Computed values

formula; space group; method; remark; result
RbFeSiO₄; P31c; r2SCAN+U; -; "largest local moment 3.82 μB; saturation magnetic polarisation Js 0.00 T; energy of the lowest non-ferromagnetic order relative to the ferromagnetic state -9 meV per magnetic atom"
GeRuO₃; Cm; r2SCAN; -; "largest local moment 0.97 μB; saturation magnetic polarisation Js 0.01 T; abs((N_↑ − N_↓)/(N_↑ + N_↓)) at EF 3 %"
Co₃Rh₈Ga₅; Pm3̄m; r2SCAN; -; "largest local moment 2.12 μB; saturation magnetic polarisation Js 0.46 T; abs((N_↑ − N_↓)/(N_↑ + N_↓)) at EF 48 %; energy of the lowest non-ferromagnetic order relative to the ferromagnetic state 43 meV per magnetic atom"
LiFeGe; P2₁/m; r2SCAN; -; "largest local moment 2.72 μB; saturation magnetic polarisation Js 0.00 T; abs((N_↑ − N_↓)/(N_↑ + N_↓)) at EF 0.00 %; energy of the lowest non-ferromagnetic order relative to the ferromagnetic state -15 meV per magnetic atom"
NaCo₂Se₂; I4/mmm; PBEsol; -; "largest local moment 0.81 μB; saturation magnetic polarisation Js 0.25 T; abs((N_↑ − N_↓)/(N_↑ + N_↓)) at EF 27 %; energy of the lowest non-ferromagnetic order relative to the ferromagnetic state 8 meV per magnetic atom"
NiCoMnMo4B7N7S8Cl6; P3; r2SCAN+rVV10; -; "largest local moment 4.48 μB; saturation magnetic polarisation Js 0.00 T; energy of the lowest non-ferromagnetic order relative to the ferromagnetic state -2 meV per magnetic atom"
VMoAlGe₃; C2; r2SCAN; the magnetic order is undecided; "largest local moment 1.06 μB; saturation magnetic polarisation Js 0.16 T; abs((N_↑ − N_↓)/(N_↑ + N_↓)) at EF 60 %; energy of the lowest non-ferromagnetic order relative to the ferromagnetic state 0.0 meV per magnetic atom"
CrOsO₄; P2/c; r2SCAN+U; -; "largest local moment 2.30 μB; saturation magnetic polarisation Js 0.00 T"
TiV2S7; P21/m; r2SCAN+rVV10; the magnetic order is undecided; "largest local moment 1.05 μB; saturation magnetic polarisation Js 0.13 T; abs((N_↑ − N_↓)/(N_↑ + N_↓)) at EF 72 %; energy of the lowest non-ferromagnetic order relative to the ferromagnetic state 0.0 meV per magnetic atom"
La3Ag3Al2; P21/m; r2SCAN; the magnetic order is undecided; "largest local moment 0.15 μB; saturation magnetic polarisation Js 0.02 T; abs((N_↑ − N_↓)/(N_↑ + N_↓)) at EF 4 %"
TiTaMn₂; Fm3̄m; PBEsol; the magnetic order is undecided; "largest local moment 0.17 μB; saturation magnetic polarisation Js 0.05 T; abs((N_↑ − N_↓)/(N_↑ + N_↓)) at EF 9 %; energy of the lowest non-ferromagnetic order relative to the ferromagnetic state 0.0 meV per magnetic atom"
AcCo₂Si₂; I4/mmm; r2SCAN; the magnetic order is undecided; "largest local moment 0.73 μB; energy of the lowest non-ferromagnetic order relative to the ferromagnetic state -3 meV per magnetic atom"
Y₁₂Fe₅Pb; Immm; r2SCAN; the magnetic order is undecided; "largest local moment 2.74 μB; saturation magnetic polarisation Js 0.00 T; abs((N_↑ − N_↓)/(N_↑ + N_↓)) at EF 0.00 %; energy of the lowest non-ferromagnetic order relative to the ferromagnetic state -1 meV per magnetic atom"
CoWO3(SeO4); Cm; r2SCAN+U+rVV10; -; "largest local moment 2.61 μB; saturation magnetic polarisation Js 0.00 T; energy of the lowest non-ferromagnetic order relative to the ferromagnetic state -2 meV per magnetic atom"
NiTeSe5; P1; r2SCAN+rVV10; -; "largest local moment 1.09 μB; saturation magnetic polarisation Js 0.00 T; abs((N_↑ − N_↓)/(N_↑ + N_↓)) at EF 51 %"
CoNb₂N₃; P6̄2m; r2SCAN; the magnetic order is undecided; "largest local moment 1.81 μB; saturation magnetic polarisation Js 0.32 T; abs((N_↑ − N_↓)/(N_↑ + N_↓)) at EF 25 %"